DFT results

Q: What does GGA-PBEsol give for WB₆O₁₂ [R3̄]?
A: The volume is 10.8 Å³/atom.

Task: estimate the r2SCAN+rVV10 result for Ta₃₂Se₅S₈ [C2/m].
Answer: volume 17.6 Å³/atom